rev-vdW-DF2 gives the reaction Zn(C2H5)2* + WO2Cl2* → Zn(C2H5)2Cl* + WO2Cl* on W(110) (remark: this method puts whole depositions too far uphill; a pose with a barely broken bond is lower; a bond is so stretched that an adsorbate may be little more than its pieces) a reaction energy at infinite separation of the adsorbed species of 1.01 eV. ωB97M-V/SMD//B3LYP-D4 gives the second intermediate in the aqueous cleavage of the Si-H bond of Si(SiH3)F2-H (a cluster model of silicon) by HF2⁻ with NH4⁺ (3 further explicit waters, etchant at 1 mol/L, its parts already together, associative path; at this point: adduct) a bond order (Wiberg) of the Si–H linkage to the departing fragment of 0.78, an IAO-derived charge of the silicon center of 1.39 e and a partial charge on the leaving hydrogen from intrinsic atomic orbital analysis of -0.29 e. r²SCAN predicts that W on Mo's site in a stack of monoclinic HfO2(010) between Mo(110) electrodes with 5.6 more O per nm² (in the electrode's outer plane at interface 1, at a site bonded to 9 Mo + 2 O, 9.4×10¹³ per cm²) (remark: one site in one model) has a d_min of the W atom (bond to O) of 2.140 Å and a QTAIM atomic charge of W of 0.44 e. r2SCAN on HSE06 geometries predicts that Zr on Hf's site next to Zr on Hf's site in monoclinic HfO2 (P21/c) (charge -1, spin 1/2, about C1 symmetry, nucleus: Zr with 7 O at 2.09 to 2.30 Å, part of the defect and with the most spin) (remark: hardly checked against measurements for such a metal; much of the isotropic part may be the PAW potential's error; the isotropic part is numerically unsure by about 3 MHz; the orbital term is left out, and may be large; the isotropic part lacks core polarization; in a test radical the isotropic part was over 25% off the all-electron value) has a ⁹¹Zr isotropic hyperfine coupling constant of 49.8 MHz. HSE06 on r2SCAN geometries gives an O atom (bonded to 2 In, 1 Ga and 1 Zn; 3.79 Å from the defect) at interstitial H (charge -1; as H on metal; nearest metals Ga at 1.9 Å, In at 1.9 Å, Ga at 3.0 Å, Ga at 3.2 Å and Ga at 3.3 Å) in amorphous oxide with a metal composition of In:Ga:Zn = 2:3:1 (remark: such values missed their lab check; a learned potential made the glass; usually not the lowest form at this charge) a ¹⁷O quadrupole coupling constant (C_Q) of 1.77 MHz. optB88-vdW//rev-vdW-DF2 predicts that the decomposition of surface-bound Al(CH3)2Cl to surface-bound Al(CH3)Cl and CH3 on aluminum-terminated NiAl(100) (remark: the same calculation in rev-vdW-DF2 missed its lab check; it probably has a faster way to split; the top lies below the separated reactants or products) has a reaction barrier measured from the adsorbed reactant of -0.01 eV and an energy of the activated complex relative to the reactant in the gas phase of -2.02 eV. GGA-PBEsol predicts that Mg_1 on Rh(110) has a shortest distance to an Rh atom at the transition state of the lowest-barrier hop of 2.49 Å, an adatom height at the transition state of the easiest hop, relative to the clean surface's outermost atom of 1.44 Å, a Bader partial charge at the lowest-barrier hop's transition state of 1.29 e and an absolute value of the Hirshfeld-projected spin moment on the adatom, easiest-hop TS of 0.00 μB. r²SCAN gives interstitial Au in amorphous InGaZnO4 (in charge state +1, mean value across supercells) (remark: not checked against measurements; a learned potential made the glass) a barrier for 10 Å migration out of its deepest site of 2.52 eV. r2SCAN+rVV10 gives a 6-atom Ru nanocluster on the (101) face of α-cristobalite SiO2 carrying 2.4 Me3SiO groups/nm² and 2.4 OH groups/nm² (lowest-energy 3D or upright configuration) (remark: may include a change of the surface itself; an atom lies within the surface) a d_min(Ru-Ru) in the cluster of 2.23 Å, a shortest distance to a surface H atom of 2.02 Å, a total Bader charge of the cluster of 0.17 e, a net Hirshfeld spin moment of the cluster of 3.7 μB and a cluster adhesion energy referenced to the unrelaxed gas-phase cluster in its supported shape (positive means bound) of 2.52 eV. r2SCAN on r2SCAN+rVV10 geometries predicts that a C atom (bonded to H and 2 C) of intact adsorbed hexafluoroacetylacetone (enol) on In0.5Ga0.5As(110) (clean surface) (at a coverage of 0.69/nm²) (remark: the alloy is an ordered stand-in) has an atoms-in-molecules (AIM) charge on C in the ground state of 0.11 e, a Bader charge on C in the core-hole state, including the charge of the hole of -1.23 e and a core-hole-induced increase in the adsorbate's Bader electron count (overestimates CT) of 0.34. optB88-vdW//rev-vdW-DF2 gives the reaction AlH3(N(CH3)3)* → AlH2(N(CH3)3)* + H* on Al-terminated γ-TiAl(110) precovered with 6.6 I per nm² (1.37 nm² cell) (remark: the same calculation in rev-vdW-DF2 missed its lab check on clean surfaces' barriers; the surface itself rearranges; the layer rearranges into a higher form than its reference, and a lower one may exist; may include a further rebuilding of the surface; any barrier to entering the layer is left out; no saddle was found on the path; the top lies below the separated reactants or products) a peak energy of the proposed reaction pathway with respect to the gaseous reactant of -0.82 eV. rev-vdW-DF2 with HSE06 band edges gives Co replacing Zr (Co_Zr) in ordered Hf0.5Zr0.5O2 (No. 2) (chemically ordered alloy, elemental reservoirs (Δμ_i = 0 for all species)) (remark: not checked against measurements) a formation energy with the Fermi level at midgap of 8.89 eV and a lowest-formation-energy charge state at midgap of -2 e. DD-PBE0 on HSE06 geometries gives a Cd–Cd defect pair (Cd_In–Cd_In) in zinc-blende indium phosphide (No. 216) (charge -1, spin 1/2, about C2v symmetry, nucleus: In with 4 P at 2.54 to 2.57 Å, 4.88 Å from the atom with the most spin, mean of 4 alike) (remark: probably depends on the cell's size; the isotropic part lacks core polarization) an isotropic part of the ¹¹⁵In hyperfine interaction of -27.2 MHz and a ¹¹⁵In anisotropic HF coupling A_aniso (A∥ = A_iso + 2A_aniso) of -0.65 MHz. CCSD(T)//ωB97X-D3(BJ) predicts that the gas-phase silylation reaction GaF3 + SiHCl3 → Ga(SiCl3)F2 + HF (remark: not checked against measurements) has an enthalpy change from reactants to products at 298 K of 49.7 kJ mol⁻¹. DFT-LDA gives polar orthorhombic Hf0.5Zr0.5O2 (S.G. 29, Pca21), 3.12% O site vacancies, uncompensated (biaxially strained (0%) (111) film, single Hf16Zr16O62 SQS, coherent polarization reversal through the tetragonal structure) (remark: not checked against measurements) a ferroelectric switching barrier of 62.1 meV per formula unit, a relative energy of the reversed state (initial state = 0, dopants not redistributed) of 0.7 meV per formula unit and a half of the polarisation reversal 2P_s along the c-axis of 59.1 μC/cm². r²SCAN gives a Be–vacancy defect pair (Be_Ga–Va_N) in alpha-gallium nitride (minimum-energy configuration at every charge state) (remark: not checked against measurements) a V_rel (q = +2, E_F = VBM) of 3.4 Å³, a relaxation volume in charge state +2 with the Fermi level at the conduction band minimum of 14.9 Å³, a linear strain dependence of the formation energy under in-plane biaxial tension on (001), defect charge +2, Fermi level pinned at the valence band edge of -150 meV/%, a dE_f/dε for uniaxial stress ∥ [100] (ε > 0 in tension, q = +2, E_F = E_VBM, min. over orientations) of -63 meV/% and a strain coefficient of the formation energy (tension positive) for uniaxial loading along [100] with free lateral relaxation, most positive over orientations, charge +2, Fermi level at E_V of -25 meV/%.